Crystal, Space group, Theory, Remark, Result
monoclinic Gd2AlGe6, C2/m, r2SCAN, -, magnetization M 0.00 Bohr magnetons per atom
monoclinic TmNiO3, P2_1/c, HSE06, 4f levels left out, computed bandgap 1.22 eV
orthorhombic HoAsO, Imm2, r2SCAN, -, volume 18.1 Å³ per atom
monoclinic Fe2Pt2Cu, C2/m, r2SCAN, -, mean Bader atomic volume of iron 10.4 Å³; mean Bader atomic volume of platinum 18.1 Å³; mean Bader atomic volume of copper 11.1 Å³
tetragonal Sc5Si2As, I4/mcm, r2SCAN, -, computed bandgap 0.00 eV
monoclinic CsRbSiSeS2, C2/m, r2SCAN, -, r²SCAN bandgap excluding SOC 3.04 eV
monoclinic KYCl4, P2/c, r2SCAN+SOC, -, spin splitting of the valence band 0.00 meV; valence-band spin-splitting constant 0.00 eV Å; CB spin splitting 0.00 meV; coefficient α of the linear-in-k spin splitting in the conduction band 0.00 eV Å
orthorhombic VCrNiIr, Pmmm, r2SCAN, -, V 3d orbital occupancy per atom 3.9; occupied V 3d band center relative to the Fermi level -2.12 eV; Cr 3d orbital occupancy per atom 5.1; occupied Cr 3d band center relative to the Fermi level -2.06 eV; Ni 3d orbital occupancy per atom 8.8; occupied Ni 3d band center relative to the Fermi level -2.21 eV